{"compound": "Ca2NpO5", "space_group": "C2/c, #15", "method": "r2SCAN", "effective mass of electrons [m_e]": 4.80}
{"compound": "SrAg2VS4", "space_group": "I222, #23", "method": "r2SCAN", "magnitude of e²qQ/h at the S site [MHz]": 8.66, "highest S NQR frequency [MHz]": 4.50}